## RuNi (#123), (110)-oriented surface, 12.8 Å thick film
DFT-PBE results
E_surf: 2.51 J m⁻²

## KAlF₄ (#119), (100)-oriented surface, 11.0 Å thick film
DFT (LDA) results
remark: doubtful: it includes the strain energy of another functional's geometry
E_surf: 0.24 J m⁻²

## BaH2 (Pnma), (001) surface, 15.5 Å film
DFT-PBE results
remark: doubtful: it includes the strain energy of another functional's geometry
E_surf: 0.44 J m⁻²

## WC-type MoP, (112̄0)-oriented surface, 11.4 Å thick film
RPBE results
remark: doubtful: it includes the strain energy of another functional's geometry
E_surf: 2.17 J m⁻²

## Ge3C (P-6m2), (11-20) surface, 3.6 Å film
DFT (LDA) results
remark: doubtful: it includes the strain energy of another functional's geometry
E_surf: 0.43 J m⁻²

## Ti (Fm-3m), (111) surface, 9.5 Å film
CHGNet 0.3.0 (machine-learned potential) results
E_surf: 0.62 J m⁻²
measured: Ti (P63/mmc): mean surface energy 1.7 J/m²

## ordered W₀.₅Mo₁.₅N (#44), (100)-oriented surface, 6.3 Å thick film
DFT-PBE results
remark: doubtful: it includes the strain energy of another functional's geometry
E_surf: 2.06 J m⁻²

## Pd₂Au (#63), (001)-oriented surface, 9.9 Å thick film
DFT-PBEsol results
E_surf: 1.71 J m⁻²